{"compound": "P-containing Si(001) in equilibrium with a reservoir of H at Δμ = −0.38 eV", "method": "r²SCAN", "excess surface free energy per unit area [J m⁻²]": 0.711, "critical Δμ for surface clearing [eV]": -1.06, "margin to a phase boundary [eV]": 0.22}